Simulation summary

At the GFN1-xTB (tight binding) level, SnGe (F222) ((100)-plane biaxial strain: -1.2%) shows an energy relative to the unstrained cell of 3.841 meV/atom and a mean in-plane stress, positive in tension of -2.621 GPa.
At the DFT-PBE level, In2O (Pn-3m) (remark: without LO-TO splitting) shows a top optical phonon of 257 cm-1.